Calculated properties

Q: What does r2SCAN give for PuSn3 (Pm-3m)?
A: The maximum local magnetic moment is 5.26 μB, the saturation magnetisation μ_0M_s is 0.00 T, the abs(P(EF)) is 0.00 % and the energy by which FM order is favored over the best competing order is -76 meV per magnetic atom.

Q: What does r2SCAN give for Y₅S₇ (C2/m, monoclinic)?
A: The total magnetic moment per atom is 0.0 μB/atom.

Q: What does revTPSS give for ZrTa2C3 (Immm)?
A: The formation energy from the elements is -0.8 eV per atom.

Task: estimate the the RPA on formation and cohesion (on r²SCAN's orbitals) result for HfZrSeS₅ (Pm, monoclinic).
Answer: RPA cohesive energy 4.89 eV per atom

Q: What does diffusion Monte Carlo on cohesion (with LDA's fixed nodes, against r²SCAN) give for Mg4Te3Se (P-4m2)?
A: The diffusion Monte Carlo correction to the cohesive energy is 0.04 eV per atom.

Q: What does r2SCAN give for Rh₄InAs₃ (Imm2, orthorhombic)?
A: The volume per atom is 16 Å^3/atom.

Task: estimate the r2SCAN result for YNi3ZnB (P6/mmm).
Answer: bulk modulus B 154 GPa

Task: estimate the r2SCAN result for an Y₂Co₇B₃(101̄2) slab (P6/mmm, hexagonal).
Answer: workfunction 3.7 eV